Computed values

HSE06 run on ordered Hf2NiAs0.5P0.5 (P-1) finished: energy of formation = -1.0 eV per atom
PBEsol run on RhPt2 (I41/amd) finished: energy of formation = 0.0 eV per atom
r2SCAN run on Cd4LaZn (Pmma) finished: energy of formation = -0.3 eV per atom
r2SCAN+D3(BJ) run on Cu2MoBr6 (R-3) finished: energy of formation = -0.7 eV per atom